First-principles data

* MnP-type NiSi(100), 10.2 Å film: GGA-PBEsol density of states within about 0.2 eV of the Fermi level 0.431 states/eV per atom
* rock-salt BiSc(001) (#225), 14.9 Å film: GGA-PBEsol density of states within about 0.2 eV of the Fermi level 0.178 states/eV per atom